DFT results

crystal & system & theory & remark & result \\
\hline
surface-fluorinated monoclinic HfO₂(-111) (F areal density 18.3 nm⁻²) & one impact of a neutral 50 eV Kr atom, normal incidence at 0 K, aimed 0.1 Å off the highest Hf, the path missing an F 1.8 Å above the top by 0.54 Å and a top-level Hf by 0.10 Å & r2SCAN+rVV10 on r2SCAN geometries & not checked against measurements; one trajectory, not a mean & energy of the relaxed post-impact slab and all outgoing species at rest, relative to the initial slab plus the isolated projectile 8.04 eV \\
F-passivated 2×1 Si(100) surface with each dimer atom capped by a single F & one impact of a neutral 25 eV Cl atom, normal incidence at 0 K, aimed 0.1 Å off the highest Si, the path missing an F 1.5 Å above the top by 0.59 Å and a top-level Si by 0.10 Å & r2SCAN+rVV10 on r2SCAN geometries & not checked against measurements; one trajectory, not a mean & residual energy change of the relaxed slab with the Cl and everything it emitted, at rest, versus the pristine slab and the isolated projectile 1.32 eV \\
reconstructed amorphous Al₂O₃ with F & one impact of a neutral 35 eV Ar atom, normal incidence at 0 K, aimed 0.1 Å off the highest Al, the path missing an F 1.3 Å above the top by 0.84 Å and a top-level Al by 0.10 Å & DFT (r2SCAN) & not checked against measurements; one trajectory, not a mean; a learned potential made the glass & energy of the relaxed post-impact slab and all outgoing species at rest, relative to the initial slab plus the isolated projectile 1.39 eV \\